Computed values

With hybrid DFT (HSE06), we obtain for Pt on Ga's site in beta-Ga2O3 (C2/m) (on the 4i site with 6 O neighbours at a mean 2.00 Å) a Pt–O nearest-neighbour bond length for charge +2 of 1.93 Å, an off-center displacement of Pt (charge state +2) of 0.06 Å, a Pt–O nearest-neighbour bond length for charge +1 of 1.99 Å, an off-center displacement of Pt (charge state +1) of 0.08 Å, a Pt–O nearest-neighbour bond length for charge 0 of 2.00 Å and an off-center displacement of Pt (charge state 0) of 0.06 Å. Calculations on Pt at an interstitial site in sapphire (alumina) with DD-RSH-CAM (remark: this charge state isn't settled) yield a Pt–O nearest-neighbour bond length for charge +4 of 1.95 Å, a Pt–O nearest-neighbour bond length for charge +3 of 1.98 Å, a Pt–O nearest-neighbour bond length for charge +2 of 2.11 Å, a Pt–O nearest-neighbour bond length for charge +1 of 2.02 Å, a Pt–O nearest-neighbour bond length for charge 0 of 1.92 Å and a Pt–O nearest-neighbour bond length for charge -2 of 2.22 Å. Calculations on Pt at an interstitial site in zirconia (ZrO2) (P4_2/nmc, tetragonal) with DFT (r2SCAN) yield a Pt–O nearest-neighbour bond length for charge +5 of 1.96 Å and a Pt–O nearest-neighbour bond length for charge 0 of 1.98 Å. Calculations on Pt on Si's site in Si2ON2 (Cmc21) with DFT (r2SCAN) yield a Pt–O nearest-neighbour bond length for charge +2 of 1.85 Å, an off-center displacement of Pt (charge state +2) of 0.22 Å, a Pt–O nearest-neighbour bond length for charge +1 of 1.91 Å, an off-center displacement of Pt (charge state +1) of 0.29 Å, a Pt–N nearest-neighbour bond length for charge 0 of 1.98 Å and an off-center displacement of Pt (charge state 0) of 0.38 Å. Calculations on Zn-site Pt in zinc oxide (ZnO) with DFT (r2SCAN) yield a Pt–O nearest-neighbour bond length for charge +3 of 1.94 Å, an off-center displacement of Pt (charge state +3) of 0.35 Å, a Pt–O nearest-neighbour bond length for charge 0 of 2.04 Å, an off-center displacement of Pt (charge state 0) of 0.54 Å, a Pt–O nearest-neighbour bond length for charge -1 of 2.05 Å and an off-center displacement of Pt (charge state -1) of 0.82 Å. With DFT (r2SCAN), we obtain for Zn-site Pt in indium gallium zinc oxide (ZnInGaO4) (R3m, rhombohedral) a Pt–O nearest-neighbour bond length for charge 0 of 2.04 Å and an off-center displacement of Pt (charge state 0) of 0.51 Å. Calculations on Pt at an interstitial site in hexagonal lanthanum oxide (P-3m1, trigonal) with hybrid DFT (HSE06) yield a Pt–O nearest-neighbour bond length for charge +4 of 2.06 Å, a Pt–O nearest-neighbour bond length for charge +2 of 2.00 Å and a Pt–O nearest-neighbour bond length for charge 0 of 2.03 Å. Calculations on Pt at an interstitial site in magnesium oxide (MgO) with DFT (r2SCAN) (remark: the guest may have taken a host atom's site) yield a Pt–O nearest-neighbour bond length for charge +4 of 2.01 Å. Calculations on Ta-site Pt in B-tantalum pentoxide (C2/c, monoclinic) with hybrid DFT (HSE06) yield a Pt–O nearest-neighbour bond length for charge -1 of 1.94 Å, an off-center displacement of Pt (charge state -1) of 0.18 Å, a Pt–O nearest-neighbour bond length for charge -2 of 1.96 Å, an off-center displacement of Pt (charge state -2) of 0.17 Å, a Pt–O nearest-neighbour bond length for charge -3 of 1.97 Å and an off-center displacement of Pt (charge state -3) of 0.26 Å. Calculations on Pt at an interstitial site in low quartz (silica) with DD-RSH-CAM yield a Pt–O nearest-neighbour bond length for charge +3 of 1.94 Å, a Pt–O nearest-neighbour bond length for charge +2 of 1.99 Å, a Pt–O nearest-neighbour bond length for charge +1 of 2.07 Å, a Pt–O nearest-neighbour bond length for charge 0 of 1.97 Å, a Pt–Si nearest-neighbour bond length for charge -2 of 2.22 Å and a Pt–Si nearest-neighbour bond length for charge -4 of 2.27 Å.